DFT results

Q: What does LDA give for the (100) surface plane of ordered Sr0.5Ca0.5Te2 in P4/nbm (13.7 Å thick)?
A: The electron affinity is 4.09 eV.

Task: estimate the r²SCAN result for a neutral K interstitial in KNiIrCl6 in P312 (27-atom cell).
Answer: maximum atomic displacement in the host lattice 0.315 Å

Task: estimate the PET-OMat-S (machine-learned potential) result for ZrTiV4Ge4 in P4/m.
Answer: transverse acoustic velocity vT in polycrystalline form 3.416 km/s and Debye temperature from elastic wave velocities 454.6 K

Q: What does PBEsol give for ScMnSi in P4/nmm?
A: The frequency of the lowest Γ-point optical mode (negative values denote imaginary frequencies) is 162.7 1/cm.

Q: What does PBEsol give for the (110) surface plane of Ta2Mo in I4/mmm (11.3 Å thick)?
A: The work function φ is 4.75 eV.

Task: estimate the vdW-DF-cx result for delta-Sb2Te.
Answer: density of states within about 0.4 eV of the Fermi energy 0.161 states/eV per atom

Task: estimate the r²SCAN result for the Be_Al defect in copper(II) aluminate in I4_1/amd (1 in every 8 substituted) (remark: doubtful: it includes the strain energy of another functional's geometry).
Answer: substitution energy E_sub 3.58 eV

Q: What does r²SCAN give for the (100) surface plane of Ba2Sr3Pd in Immm (8.8 Å thick)?
A: The work function φ is 2.46 eV.

Task: estimate the PBEsol result for CaIn2TeS3 in C2.
Answer: enthalpy of formation -0.84 eV/atom

Q: What does HSE06 give for Cu4MnTe4 in I-42m?
A: The magnetic moment per atom is 0.39 Bohr magnetons per atom.

Q: What does r²SCAN give for InAl5P2Bi3As in P1?
A: The hole effective mass (harmonic mean over directions) is 0.105 m0.

Task: estimate the MS1 result for the (110) surface of tetragonal CeC2 in I4/mmm (13.1 Å film) (remark: doubtful: it includes the strain energy of another functional's geometry).
Answer: specific surface energy 0.72 J/m2

Task: estimate the PBEsol result for MnPt4Co2Ni2 in Immm.
Answer: magnetic moment per atom 1.00 Bohr magnetons per atom

Q: What does HSE06 give for the Pt_Ni defect (next to 7 Ni and 5 Ti) in Ti2Ni3 in Cmcm (Pt doping level: 8.33%)?
A: The density of states within about 0.4 eV of the Fermi energy is 0.454 states/eV per atom.

Task: estimate the PBEsol result for a neutral Cr vacancy (next to 8 Cr) in VCr3 in P4/mmm (32-atom cell, Cr-rich).
Answer: defect formation energy 3.96 eV

Task: estimate the HSE06 result for the As_O defect in B1 baria (1 in every 16 substituted) (remark: doubtful: it includes the strain energy of another functional's geometry).
Answer: substitution energy E_sub 5.95 eV

Task: estimate the HSE06 result for the (11-20) surface plane of SrRuGe3 in P6_3/mmc (12.3 Å thick) (remark: doubtful: it includes the strain energy of another functional's geometry).
Answer: specific surface energy 1.19 J/m2

Q: What does HSE06 give for the (0001) surface plane of W3Te4 in R-3 (7.8 Å thick)?
A: The electron affinity is 4.48 eV.

Task: estimate the LAK result for a nanosheet of CdAt2 in R-3m (thickness 1 layer) (remark: doubtful).
Answer: effective mass of electrons 0.20 m0

Task: estimate the PBEsol result for La substituting for Ba in BaZn2 in Imma (1 in 8).
Answer: density of states within about 0.4 eV of the Fermi energy 0.676 states/eV per atom

Task: estimate the BLYP result for CaCo4Sn6 in I-42m (remark: doubtful: it includes the strain energy of another functional's geometry).
Answer: enthalpy of formation -0.04 eV/atom

Task: estimate the HSE06 result for B substituting for C in PbCO2Cl in C2/m (1 in 8).
Answer: substitution energy E_sub -0.46 eV

Task: estimate the EV93 result for BaCu3O4 in Cmmm (remark: doubtful: the moment doesn't fit the electron count, so bands are partly filled on this k-mesh).
Answer: highest spin moment of any atom 0.435 μB

Task: estimate the PBEsol result for Co2Ni in I41/amd (remark: without LO-TO splitting).
Answer: top zone-centre optical mode 283 1/cm